formula & space group & system & functional & principal ¹³C hyperfine coupling constant of smallest magnitude [MHz] & ¹³C hyperfine tensor eigenvalue with the second-largest absolute value [MHz] & largest-magnitude principal component of the carbon-13 HFC tensor [MHz] & part of the ¹³C hyperfine constant a$_{iso}$ due to core-electron spin polarization [MHz] \\
\hline
4H-SiC & P63mc & S on Si's site, 4H polytype, charge -1, spin 1/2, on the quasi-cubic site of Si, about Cs symmetry, nucleus: C with 4 Si at 1.88 to 1.90 Å, 5.39 Å from the atom with the most spin, mean of 2 alike & HSE06 & 9.37 & 9.45 & 11.6 & -0.42 \\
diamond (C) & - & point defect Na$_\text{C}$, charge -1, spin 1, about C2v symmetry, nucleus: C with 4 C at 1.52 to 1.54 Å, 3.65 Å from the atom with the most spin, mean of 6 alike & HSE06 & 4.08 & 4.23 & 6.70 & -0.64 \\